Computed values

| Crystal | Symmetry | measured | Functional | Bulk elastic modulus [GPa] |
|---|---|---|---|---|
| Cu4Hg2SnPbSe8 | Imm2 | - | SevenNet-0 (machine-learned potential) | 48 |
| Zr2Mo3Si4 | No. 14 | - | MACE-MPA-0 (machine-learned potential) | 185 |
| magnesium sulphide | No. 216 | MgS (Fm-3m): bulk modulus = 78.9 GPa | PBEsol+D3(BJ) | 60 |
| LaRhCoAs2 | No. 129 | - | SevenNet-0 (machine-learned potential) | 129 |